h-BN (P63/mmc), Al on B's site next to Be on B's site, at the measured lattice, charge 0, spin 1/2, about C1 symmetry, nucleus: N with 3 B at 1.43 to 1.47 Å, 2.4 Å from the atom with the most spin by HSE06 → isotropic ¹⁴N hyperfine coupling a 4.98 MHz, axial ¹⁴N hyperfine coupling b (A∥ = a + 2b) 2.65 MHz, quadrupole coupling eQVzz/h of ¹⁴N 0.56 MHz, field-gradient asymmetry η 0.64, net spin on the atom (in its Voronoi cell) 0.045 electrons, net s spin on the atom (in its PAW sphere) 0.002 electrons
entrance-channel complex of the gas-phase Ta(NH2)I4 + NH3 → Ta(NH2)2I3 + HI protolysis, multiplicity = 1 by ωB97X-D3(BJ) → Ta-I distance (bond that the reaction breaks) 2.71 Å, Ta-I Mayer bond order (bond that the reaction breaks) 1.08, H-N distance (bond that the reaction breaks) 1.02 Å, H-N Mayer bond order (bond that the reaction breaks) 0.95, Ta-N distance (bond that the reaction forms) 2.37 Å, Ta-N Mayer bond order (bond that the reaction forms) 0.43
the second transition state in the aqueous cleavage of the Si-N bond of Si(NHSiH3)2(NH2)-NHSiH3 (a cluster model of silicon nitride) by H2F3⁻, 3 further explicit waters, etchant at 1 mol/L, associative path; at this point: 2 H transfers by B3LYP-D4/C-PCM → Si-N distance (bond to the leaving group) 1.742 Å, magnitude of the imaginary frequency 848 cm-1
single adatom of W on Ru(0001) with one quarter of its top-layer sites taken by Pt by PBEsol (remark: the same calculation in r2SCAN+rVV10 missed its lab check on metal adatoms; the added element's arrangement is assumed) → adsorption energy from the free atom (negative if bound) -7.552 eV
unsupported 4-cation-layer slab model of the brookite TiO2 (210) surface, 7 adsorbed H2O per face per 73 Å² surface unit cell, indices based on a 9.2 × 5.4 × 5.1 Å unit cell by r2SCAN on r2SCAN+rVV10 geometries (remark: not checked against measurements; these methods wrongly put other TiO2 phases below rutile) → energy relative to the bulk rutile (P42/mnm) phase and free H2O at 0 K -187.4 meV per cation, energy of the crystal that it was cut from relative to the bulk rutile (P42/mnm) phase -28.7 meV per cation
amorphous In-Zn oxide (In:Zn = 1:3), Zn atom (bonded to 4 O; 2.89 Å from the defect) at interstitial H (charge -1; as H on metal; nearest metals Zn at 1.7 Å, In at 1.9 Å, Zn at 2.2 Å, In at 2.5 Å and Zn at 2.9 Å) by r2SCAN (remark: such values missed their lab check; a learned potential made the glass; usually not the lowest form at this charge; the sign means little, as η is near 1) → quadrupole coupling C_Q of ⁶⁷Zn -15.5 MHz, field-gradient asymmetry η 0.96
Cl-for-O substitution in amorphous In-Zn oxide with 5 In to every 1 Zn, E_F at the CBM, chemical potentials referenced to ½Cl2 and ½O2 by r2SCAN (remark: a learned potential made the glass; not checked against measurements; some sites trap no further electrons) → standard deviation over sites of the formation energy (charge +1) 0.36 eV
rock salt GaN with Be on 12.5% of the cation sites and Hf on 12.5% of the cation sites, stress-free, one quasi-random Ga36Be6Hf6N48 cell by LDA (remark: the same calculation in r2SCAN+rVV10 missed its lab check) → energy relative to the wurtzite phase 599.1 meV per formula unit